First-principles data

With r2SCAN+rVV10, we obtain for Ca2YAu3 [Cmcm] a volume of 24 Å3/atom.